Q: What does r2SCAN+rVV10 give for BaCa2P2 in No. 164?
A: The conduction-band density-of-states effective mass is 1.4 m_0, the conduction band effective density of states N_c at 300 K is 4.1e+19 cm⁻³, the energy difference between the first and second conduction bands is 1.40 eV, the effective hole mass is 2.0 m_0, the hole density-of-states effective mass is 7.2 m_0 and the effective density of states at the valence band edge at 300 K is 4.8e+20 cm⁻³.

Task: estimate the r²SCAN result for Ba2Au6Ga in No. 164.
Answer: hyperbolic bandwidth 0.00 eV and absorptive part ε_2 of the interband dielectric function averaged from 800 to 2500 nm 32

Q: What does r2SCAN+rVV10 give for LaRhBi2 in No. 139?
A: The interband part of Im ε(ω) at a photon energy of 0.5 eV is 76, the interband part of Im ε(ω) at a photon energy of 0.75 eV is 54, the interband part of Im ε(ω) at a photon energy of 1 eV is 34, the interband part of Im ε(ω) at a photon energy of 1.25 eV is 23, the interband part of Im ε(ω) at a photon energy of 1.5 eV is 18 and the interband part of Im ε(ω) at a photon energy of 2 eV is 13.

Q: What does r2SCAN+rVV10 give for C8H2Ag5N5O9 in No. 2?
A: The elastic constant C44 is 36.6 GPa, the elastic constant C55 is 8.6 GPa, the elastic constant C66 is 10.8 GPa, the elastic constant C14 is -1.5 GPa, the elastic constant C15 is 0.5 GPa and the elastic constant C16 is 3.3 GPa.